Within vdW-DF3-opt1, BaCa5Ga2O2 in I4/mmm (remark: doubtful: the cell and its end members may not have kept one structure) is found to have an energy of mixing from Ca3GaO and Ba3GaO in the Pm-3m structure of 29.30 meV/atom.